Within DFT-PBE, Mg3SiTe [R3c] is found to have a crystal density of 2.98 g cm⁻³, a formation energy with respect to competing phases of 140 meV/atom and a cohesive energy of 2.60 eV atom⁻¹.
ScAlC [Cmcm] was studied in DFT-r2SCAN, where its net magnetization equals 0.0 μB per atom.
Co2GaGe2 [P3m1] was studied in DFT-r2SCAN, where its V/N equals 13 Å³/atom.
Within DFT-PBE, Ba2ScTaS6 [P21/c] is found to have a crystal density of 4.76 g cm⁻³, a formation energy with respect to competing phases of 18 meV/atom and a cohesive energy of 5.15 eV atom⁻¹.